{"compound": "Be2Mn2Al3Ir5Se16", "space_group": "P2/m, No. 10", "method": "DFT (r2SCAN)", "highest zone-centre line's slope with pressure [cm⁻¹ per GPa]": 10.50, "highest zone-centre line's Grüneisen parameter": 2.32, "highest Raman-active line's slope with pressure [cm⁻¹ per GPa]": 10.50, "least Grüneisen parameter of a zone-centre line above 50 cm⁻¹": -0.60, "bulk modulus under hydrostatic pressure [GPa]": 88, "highest vibration at Γ, without the longitudinal shift [cm⁻¹]": 398}
{"compound": "K4BeSb2", "space_group": "R-3m, No. 166", "system": "(0001) facet", "method": "r²SCAN+rVV10", "surface energy [J/m2]": 0.19}
{"compound": "FeNiB2", "space_group": "I4_1md, No. 109", "system": "double counting: fixed, bands: r2scan, kelvin: 600", "method": "r²SCAN+DMFT at 600 K with a fixed double counting", "resistivity's change with a tenth of the assumed scattering rate [%]": 33, "paramagnet's electronic thermal conductivity at 600 K by DMFT [W/(m K)]": 8.8}
{"compound": "Si2S3", "space_group": "R-3, No. 148", "method": "r²SCAN+rVV10", "formation energy [eV/atom]": -0.65}
{"compound": "Th2NiB10", "space_group": "Pbam", "method": "DFT (r2SCAN)", "formation energy [eV/atom]": -0.64}
{"compound": "RuVO4", "space_group": "P-42_1m, No. 113", "method": "DFT (r2SCAN)", "formation energy [eV/atom]": -1.91}
{"compound": "Be2Si2C3", "space_group": "I-4m2, No. 119", "system": "carriers: electrons", "method": "a model fitted to full electron-phonon transport (PBEsol, on bands fitted to HSE06's)", "best power factor with electrons, as a mean over directions, by a model fitted to full matrix elements [μW/(cm K²)]": 65}
{"compound": "NaNb3O5F6", "space_group": "C2/c", "method": "r²SCANh", "computed band gap [eV]": 4.56}
{"compound": "FeIr2", "space_group": "Immm, No. 71", "method": "DFT (r2SCAN)", "formation energy [eV/atom]": -0.05}
{"compound": "NaTiO(AsO4)", "space_group": "P2_1/c, No. 14", "method": "HSE06+D3", "magnetic moment [μB/atom]": 0.00}
{"compound": "Mg4SiN4", "space_group": "Cmcm, No. 63", "method": "r²SCAN, without spin-orbit coupling, over all directions", "electron effective mass [m_e]": 0.30}
{"compound": "ordered WBSe2.75S0.25", "space_group": "P-3m1, No. 164", "method": "r²SCAN+rVV10", "volume [Å³/atom]": 18.9}